Calculated properties

When the etch step (*O)2Si(OH)2 + HF(g) → (*O)SiF(OH)2 + *OH (HF breaking the Si-O back bond, with a neighbouring group of the surface as the proton's relay) on amorphous SiO<sub>2</sub> surface with an OH density of 4.1 nm⁻² (Si site, starting Si-O bonds (Å): 1.60, 1.63, 1.64, 1.64, cell 1.45 nm²) is calculated with rev-vdW-DF2//r2SCAN+rVV10 (remark: not checked against measurements; one patch of a glass that a learned potential made; one site of one small amorphous model; the surface is metastable, as it has a lower form), the adsorption energy before reaction (negative if bound) is -0.74 eV.